Calculated properties

| Compound | Symmetry | Case | Functional | Remark | Result |
|---|---|---|---|---|---|
| C2H18N18 | P-1 | - | r2SCAN+rVV10 | - | effective mass of electrons at an angle of 3° to the crystallographic a axis 4.2 mₑ; me* at 18° from b 35 mₑ |
| Au3Ba4Ga | Pmm2 | - | DFT-r2SCAN | metallic, and in good metals electrons carry most of the heat | B/G ratio 2.64; longitudinal acoustic velocity 2.48 km s⁻¹; vt 1.24 km s⁻¹; Debye-averaged speed of sound 1.39 km s⁻¹; θ_Debye 128 K; minimum phonon thermal conductivity 0.26 W m-1 K-1 |
| AlPSSi | P3m1 | - | r2SCAN + SOC | - | spin splitting of the valence band 0.00 meV; energy separation of the spin-split conduction bands 0.00 meV |
| MgScZn4 | F-43m | - | DFT-r2SCAN | - | C11 124 GPa; C12 62.7 GPa; C44 63.8 GPa |
| KAg2CuSe2 | C2/m | - | DFT-r2SCAN | - | calculated band gap 0.08 eV |
| Ag2CeS6Sc2 | C2/m | - | DFT-r2SCAN | - | E_form -1.56 eV atom⁻¹ |
| Al13Ba7 | P-3m1 | - | DFT-r2SCAN | - | number of electrons in occupied 5p states per Ba atom 5.9; centroid of the occupied Ba 5p PDOS (EF = 0) -13.80 eV; number of electrons in occupied 3p states per Al atom 2.5; centroid of the occupied Al 3p PDOS (EF = 0) -2.25 eV |
| Ca2CeHfP4 | P2/m | - | DFT-r2SCAN | - | average Bader volume per Ca atom 13.7 Å³; average Bader volume per Ce atom 19.0 Å³; average Bader volume per Hf atom 14.0 Å³; average Bader volume per P atom 30.5 Å³ |
| CrF6Na2Rb | P21/c | - | r2SCAN+U | - | calculated band gap 4.22 eV |
| InNi5Sc12 | Immm | - | DFT-r2SCAN | - | Vzz(In) 4.83 ×10²¹ V/m²; In quadrupolar asymmetry parameter ηQ 0.31; absolute value of the nuclear quadrupole coupling constant of indium 90.1 MHz; highest nuclear quadrupole resonance frequency of indium 14.9 MHz |
| CaMg30O32Ti | P4/mmm | - | r2SCAN+U | - | energy separation between the spin-up and spin-down valence band maxima 4.30 eV; opposite-spin conduction band edge above the CBM 0.04 eV |
| AgGaSe4Sn | I-4 | - | r2SCAN+rVV10 | - | average Ag Bader charge 0.31 e; average Ga Bader charge 1.06 e; average Sn Bader charge 1.26 e; average Se Bader charge -0.66 e |
| In2PaNbO8 | Cmmm | - | r2SCAN shifted to the HSE06 gap | - | refractive index na at 589 nm 2.21; refractive index at 589 nm for light polarized along b 2.02; index of refraction for c-polarized light (589 nm) 2.25 |
| Ag3AlBa4 | Pmm2 | - | DFT-r2SCAN | - | optical absorption per unit volume of a small spherical particle in water between 400 and 700 nm 36 μm²/μm³; optical absorption per unit volume of a small spherical particle in water between 700 and 1350 nm 7.9 μm²/μm³ |
| ZrTa2Ru3 | P4/mmm | 99Ru Mössbauer spectrum | DFT-r2SCAN | - | site-averaged isomer shift δIS (rel. to Ru metal) 0.00 mm/s |
| TiNiPdZn | I-4m2 | - | DFT-r2SCAN | - | C11 199 GPa; C12 172 GPa; C13 145 GPa; C33 251 GPa; C44 90.8 GPa; C66 128 GPa |
| Ca3GaN3 | R3m | - | r2SCAN + SOC | - | spin splitting of the valence band 1 meV; energy separation of the spin-split conduction bands 0.00 meV |
| Au2Ca3Sr | C2/m | - | DFT-r2SCAN | - | Au–Au nearest-neighbor distance 2.93 Å; closest Ca–Au contact distance 2.99 Å; closest Sr–Au contact distance 3.28 Å |
| Rb2Se2SiTe | C2/m | - | r2SCAN+rVV10 | - | average Bader volume per Rb atom 30.0 Å³; average Bader volume per Si atom 11.0 Å³; average Bader volume per Te atom 53.4 Å³; average Bader volume per Se atom 42.7 Å³ |
| Ag2BaSSe | I4cm | - | r2SCAN+rVV10 | - | mass per unit volume 5.73 g/cm3 |
| Br6Cs2PbSr | P4/mmm | - | r2SCAN+rVV10 | - | energy offset between the first and second valence bands 1.22 eV |
| Pd2Sr5 | C2/c | - | DFT-r2SCAN | - | ħω_p 1.99 eV; Fermi-surface rms average of vF 3.20 ×10⁵ m/s; λ × ρ0 41.8 ×10⁻¹⁶ Ω m²; min. plasma freq. 1.68 eV; max. plasma freq. 2.24 eV; product of resistivity and electron mean free path along the most favourable axis 34.4 ×10⁻¹⁶ Ω m² |
| CoMoP | Pnma | - | DFT-r2SCAN | - | C44 138 GPa; C55 138 GPa; C66 164 GPa |
| Al4FeIr2 | R-3m | - | DFT-r2SCAN | - | mass per unit volume 8.89 g/cm3 |